DFT (r2SCAN) gives neutral antisite Se on the Ni sublattice in Ni2TlSe2 [I4/mmm, #139] (25-atom cell) a density of states N(E) averaged over approximately E_F ± 0.4 eV of 0.714 states/eV per atom.
RPA@r²SCAN gives TaW2B6 [R-3m] an excess enthalpy over a mechanical mixture of P6/mmm TaB2 and P6/mmm WB2 of -16.13 meV atom⁻¹.
DFT-PBEsol predicts that MgYAuCu [F-43m] has a density of states N(E) averaged over approximately E_F ± 0.4 eV of 0.596 states/eV per atom.
OFR2 gives BaRhIrSn2 [I-4m2, #119] (remark: doubtful: it includes the strain energy of another functional's geometry) a formation energy from the elements of -0.5 eV per atom.